First-principles data

marcasite-type osmium ditelluride, (010)-oriented surface, 12.8 Å slab | HSEsol | computed Eg 0.23 eV
Mg2Ga (space group No. 194), (10-10)-oriented surface, 10.8 Å slab | v2-sregTM | computed Eg 0.00 eV
Sr3SiCl2 (space group No. 71) | HISS | computed Eg 0.75 eV
Mn3Fe, (0001) film, about 12 Å thick ({0001} on the underlying hexagonal axes), with Co for the outermost Fe | HSE | computed Eg 0.00 eV